{"compound": "r-BN", "space_group": "R3m, No. 160", "system": "two-dimensional structure, 4 layers", "method": "DFT-PBE", "remark": "doubtful", "E_vac − E_VBM [eV]": 5.46}